First-principles data

With HSE06, we obtain for Cd3MgSe4 [I-42m] a volume of 28 Å³/atom. With HSE06, we obtain for Ru1 Ti3 [Cmcm, No. 63] a bulk modulus of 161 GPa. With r²SCAN, we obtain for Ga3 In1 P2 Sb2 [P3m1, No. 156] a lattice constant a of 4.168 Å, a lattice constant c of 13.75 Å, a density of 5.053 g/cm³, a mean distance to the nearest neighbour of 2.509 Å, a shortest distance from In to its first shell of neighbours of 2.559 Å and a longest distance from In to its first shell of neighbours of 2.574 Å. With rev-vdW-DF2, we obtain for Bi1 Cl1 O2 Sn1 [I4mm, No. 107] a shear modulus (Hill average) of 26.91 GPa, a Young's modulus (Hill average) of 67.74 GPa, an elastic constant C11 of 113.0 GPa, an elastic constant C12 of 72.55 GPa and an elastic constant C13 of 26.10 GPa.